First-principles data

According to HISS, the H2 interstitial in amorphous In-Zn oxide with a cation ratio of In:Zn = 2:1 (remark: a learned potential made the glass; not checked against measurements; only 4 of 8 sites gave a value) has a standard deviation over sites beside voids of the lowest single-hop barrier (charge 0, from one H on metal and a hydroxyl to H2) of 0.35 eV, a site-to-site standard deviation of the lowest barrier for splitting H2 into one metal-bonded hydrogen and a hydroxyl group in a single hop (sites beside voids, charge 0) of 0.10 eV and a SD of the minimum one-step H2 hopping barrier across sites bordering voids (charge state 0) of 0.32 eV.